Calculated properties

| formula | space group | method | result |
|---|---|---|---|
| EuMgRuH6 | F-43m, no. 216 | DFT (r2SCAN) | average volume of europium atoms by Bader partitioning 17.4 Å³; average volume of magnesium atoms by Bader partitioning 6.6 Å³; average volume of ruthenium atoms by Bader partitioning 17.4 Å³; average volume of hydrogen atoms by Bader partitioning 7.8 Å³ |
| LaRhIn | C2/m, no. 12 | DFT (r2SCAN) | average volume of lanthanum atoms by Bader partitioning 23.1 Å³; average volume of rhodium atoms by Bader partitioning 23.2 Å³; average volume of indium atoms by Bader partitioning 25.8 Å³ |
| La3ScZn4 | P4/mmm, no. 123 | DFT (r2SCAN) | average volume of lanthanum atoms by Bader partitioning 25.4 Å³; average volume of scandium atoms by Bader partitioning 13.2 Å³; average volume of zinc atoms by Bader partitioning 26.1 Å³ |
| Sr8BiSb5 | I-4, no. 82 | r2SCAN+rVV10 | average volume of strontium atoms by Bader partitioning 21.5 Å³; average volume of bismuth atoms by Bader partitioning 55.0 Å³; average volume of antimony atoms by Bader partitioning 53.7 Å³ |
| BaMgGaSn2 | I-4m2, no. 119 | DFT (r2SCAN) | average volume of barium atoms by Bader partitioning 29.6 Å³; average volume of magnesium atoms by Bader partitioning 8.2 Å³; average volume of gallium atoms by Bader partitioning 25.8 Å³; average volume of tin atoms by Bader partitioning 39.8 Å³ |
| Dy2Sb5 | P21/m, no. 11 | r2SCAN+rVV10 | average volume of dysprosium atoms by Bader partitioning 17.8 Å³; average volume of antimony atoms by Bader partitioning 32.1 Å³ |
| Zr6FeIn2 | P-62m, no. 189 | DFT (r2SCAN) | average volume of zirconium atoms by Bader partitioning 19.0 Å³; average volume of iron atoms by Bader partitioning 22.2 Å³; average volume of indium atoms by Bader partitioning 29.6 Å³ |
| ScTaFeRu | F-43m, no. 216 | DFT (r2SCAN) | average volume of scandium atoms by Bader partitioning 9.4 Å³; average volume of tantalum atoms by Bader partitioning 15.2 Å³; average volume of iron atoms by Bader partitioning 15.4 Å³; average volume of ruthenium atoms by Bader partitioning 20.7 Å³ |
| ScIrBi | F-43m, no. 216 | DFT (r2SCAN) | average volume of scandium atoms by Bader partitioning 11.6 Å³; average volume of iridium atoms by Bader partitioning 27.8 Å³; average volume of bismuth atoms by Bader partitioning 27.4 Å³ |
| filled skutterudite CaFe4As12 | - | DFT (r2SCAN) | average volume of calcium atoms by Bader partitioning 13.1 Å³; average volume of iron atoms by Bader partitioning 11.2 Å³; average volume of arsenic atoms by Bader partitioning 19.1 Å³ |
| BaZrTeO6 | P-31c | DFT (r2SCAN) | average volume of barium atoms by Bader partitioning 26.2 Å³; average volume of zirconium atoms by Bader partitioning 10.4 Å³; average volume of tellurium atoms by Bader partitioning 8.6 Å³; average volume of oxygen atoms by Bader partitioning 16.7 Å³ |
| CsIrZnH6 | P312, no. 149 | DFT (r2SCAN) | average volume of cesium atoms by Bader partitioning 39.9 Å³; average volume of iridium atoms by Bader partitioning 20.2 Å³; average volume of zinc atoms by Bader partitioning 12.9 Å³; average volume of hydrogen atoms by Bader partitioning 7.8 Å³ |
| K3Sr2AmO6 | C2/m | DFT (r2SCAN) | average volume of potassium atoms by Bader partitioning 19.7 Å³; average volume of strontium atoms by Bader partitioning 17.2 Å³; average volume of americium atoms by Bader partitioning 15.0 Å³; average volume of oxygen atoms by Bader partitioning 16.7 Å³ |
| Mg7In2Ga | P3m1, no. 156 | DFT (r2SCAN) | average volume of magnesium atoms by Bader partitioning 8.9 Å³; average volume of indium atoms by Bader partitioning 58.9 Å³; average volume of gallium atoms by Bader partitioning 52.7 Å³ |
| Ce2Sb | I4/mmm, no. 139 | r2SCAN+rVV10 | average volume of cerium atoms by Bader partitioning 26.1 Å³; average volume of antimony atoms by Bader partitioning 38.7 Å³ |
| Rb2Mn(HPO4)(H2PO4)F2 | P21, no. 4 | r2SCAN+U | average volume of rubidium atoms by Bader partitioning 25.2 Å³; average volume of manganese atoms by Bader partitioning 7.8 Å³; average volume of hydrogen atoms by Bader partitioning 1.2 Å³; average volume of phosphorus atoms by Bader partitioning 2.8 Å³; average volume of oxygen atoms by Bader partitioning 16.1 Å³; average volume of fluorine atoms by Bader partitioning 15.3 Å³ |